amorphous Nb2O5, one Ar atom, at one cell's bottleneck, in a ring of 6 Nb and 6 O atoms, centred 2.04 Å from the nearest atom of the undisturbed glass, closest contact Ar to O 2.71 Å, at the transition state by r2SCAN+rVV10 (remark: a learned potential made the glass; bonds of the glass change) → Bader charge of Ar -0.01 e, largest displacement of an atom of the glass 0.81 Å, strain energy of the glass 0.36 eV